r2SCAN+DMFT at 600 K with a fixed double counting, paramagnetic gives Ti2GeSi [Pmc21] (double counting: fixed, bands: r2scan, kelvin: 600) a PM-state E_gap (DMFT) of 0.0 eV, a DMFT mass enhancement of 1.16, a DMFT-calculated electronic heat capacity coefficient per f.u. of 2.0 mJ/(mol K²), a maximum persistent local magnetic moment along one axis in the paramagnetic state (DMFT) of 0.06 μB and a largest DMFT instantaneous on-site magnetic moment (z component) of 1.62 μB.